Simulation summary

PBEsol predicts that the copper calcium tin selenide Cu2CaSnSe4 (No. 121) has an E_f of -0.6 eV atom⁻¹.
WC gives the potassium sodium gallium oxide KNaGa2O4 (No. 1) an E_f of -1.9 eV atom⁻¹.
PBEsol gives the lanthanum cobalt vanadium sulfide La2CoVS6 (No. 123) an E_f of -1.3 eV atom⁻¹.
PBE gives the Zr-Mo-Co compound Zr9Mo4Co (No. 194) an E_f of -0.1 eV atom⁻¹.
PBEsol predicts that the manganese iron niobium oxide Mn2FeNbO6 (No. 146) (remark: not the ground state) has an E_f of -1.8 eV atom⁻¹.
PBE predicts that the magnesium phosphide Mg3P2 (No. 224) has an E_f of -0.5 eV atom⁻¹. Experimentally, Mg3P2 (Ia-3) has a formation enthalpy of -464.6 kJ/mol (298 K, relative to white phosphorus).
PBE gives CO2 (P6422) an E_f of -0.6 eV atom⁻¹.
RPBE+D3 predicts that In2GaAlS6 (P-6m2) has an E_f of -0.7 eV atom⁻¹.